DFT results

Within PBEsol on HSE06 geometries, a complex of substitutional N on the O site and the O vacancy in hafnon (HfSiO4) (charge +2, spin 1/2, about Cs symmetry, nucleus: Si with 3 O at 1.63 Å and 1 N at 1.77 Å, 1.77 Å from the atom with the most spin) (remark: the isotropic part lacks core polarization) is found to have an isotropic ²⁹Si hyperfine parameter A_iso of 27.9 MHz and a ²⁹Si anisotropic HFCC A_aniso (A∥ = A_iso + 2A_aniso) of 0.94 MHz.